Calculated properties

aluminium arsenide, (110)-oriented surface, 16.2 Å thick layer by r²SCAN+rVV10 (remark: doubtful: it includes the strain energy of another functional's geometry) -> surface energy 0.98 J/m²
zinc blende Si$_{0.5}$Ge$_{0.5}$, (110)-oriented surface, d$_{slab}$ = 5.9 Å, hydrogen termination by revTPSS -> ionization potential 4.78 eV
PtSnS$_{2}$Se$_{2}$ (space group P2/m), two-dimensional structure, 1L by DFT (LDA) -> ionization potential 5.57 eV
Ni (space group Fm-3m), (110) surface, 14.7 Å film by PET-OMat-S (machine-learned potential) -> surface energy 2.45 J/m² [experiment: Ni (Fm-3m): mean surface energy 1.86 J/m² (in ultra high vacuum or helium)]
CrSi2-type tantalum digermanide, (0001)-oriented surface, 6.7 Å thick layer by DFT-r2SCAN (remark: doubtful: it includes the strain energy of another functional's geometry) -> surface energy 1.92 J/m²
Na$_{2}$HCl (space group R$\bar{3}$m), Se substituting for Cl, in-plane biaxial strain of -0.8%, (0001) orientation (pseudocubic {111}), 1-in-7 substitution by DFT-PBE (remark: doubtful: it includes the strain energy of another functional's geometry) -> substitution energy 3.44 eV
NbWS3Se (space group P3m1), neutral S vacancy (site 1 of 3), 24-atom cell by PBE+D3(BJ) -> mean outward shift of the defect site's first shell of neighbours -0.042 Å, largest shift of a host atom 0.046 Å
Si$_{4}$GeC$_{3}$ (space group P$\bar{4}$3m) by DFT-PBEsol -> energy of mixing from SiGe and SiC in the F-43m structure 389.2 meV/atom
IrLaSi$_{3}$ (space group I4mm), neutral Si vacancy defect (5-fold site), 45-atom simulation cell by optB88-vdW -> density of states within about 0.4 eV of the Fermi level 0.331 states/eV per atom
GaB$_{2}$N$_{2}$As (space group Cm) by PBE+D3(BJ) (remark: doubtful: the gap is so narrow that the bands may be inverted) -> mean electron mass 0.35 electron masses
rock salt caesium chloride (space group Fm$\bar{3}$m), (001)-oriented surface, 7.1 Å thick layer by DFT-r2SCAN -> calculated smallest direct gap 5.391 eV [experiment: bulk CsCl (Pm-3m): band gap 8.3 eV]
ordered Sc$_{0.5}$Ga$_{0.5}$N (space group R$\bar{3}$m), neutral antisite Sc on the Ga sublattice, 28-atom supercell, referenced to the pure elements by DFT-PBE (remark: doubtful: it includes the strain energy of another functional's geometry) -> defect formation energy -3.57 eV
Ni$_{4}$CoSi$_{10}$ (space group C2/m), (100)-oriented surface, 11.0 Å thick layer by DFT-PBE -> density of states within about 0.2 eV of the Fermi level 0.315 states/eV per atom
AlZnScO$_{4}$ (space group R3m), In substituting for Zn, biaxially strained by -3% in the ordered crystal's own (0001) plane, 1 out of 4 by AM05 (remark: doubtful: it includes the strain energy of another functional's geometry) -> substitution energy 2.19 eV
GaB$_{3}$Sb$_{3}$P (space group R3m) by MACE-MPA-0 (machine-learned potential) -> bulk modulus 97 GPa
In$_{2}$Pt$_{3}$ (space group P6$_{3}$/mmc), (0001)-oriented surface, 13.7 Å thick layer by DFT-r2SCAN (remark: doubtful: it includes the strain energy of another functional's geometry) -> surface energy 1.03 J/m²
In2AlGaS3Se (space group Pm) by DFT-PBEsol -> energy of formation -0.59 eV per atom
CaZnF4 (space group I41/a), (001) surface, 11.2 Å film by DFT-PBE -> mean distance to the nearest neighbour 2.009 Å, distance between the film's outermost nuclei 10.34 Å, shortest distance between two atoms 1.923 Å
Al$_{4}$CuPt (space group I422), neutral antisite Cu on the Al sublattice, 24-atom simulation cell by DFT-r2SCAN -> density of states within about 0.4 eV of the Fermi level 0.343 states/eV per atom
Cd3Hg3S3Te2Se (space group P31m) by PET-OMAD-S (machine-learned potential) -> bulk modulus 49 GPa
AlRu$_{2}$Nb (space group P4/mmm), neutral Ru vacancy defect, 32-atom supercell, referenced to the pure elements by PET-OMat-S (machine-learned potential) -> defect formation energy 2.35 eV
Pd$_{2}$Pt$_{4}$Si$_{3}$ (space group Amm2) by AM05 -> volume 14.0 Å³ per atom
cubic barium difluoride (space group Fm$\bar{3}$m), (111)-oriented surface, 10.9 Å thick layer by DFT-HSE06 -> electron affinity 1.02 eV
AlB$_{2}$N$_{3}$ (space group Cm) by DFT-PBE -> volume 9.4 Å³ per atom